Computed values

compound	symmetry	theory	Hf–S nearest-neighbor distance [Å]	Y–S nearest-neighbor distance [Å]	Tl–S nearest-neighbor distance [Å]
HfY3Tl3S8	R-3m	r²SCAN+rVV10	2.58	2.71	3.19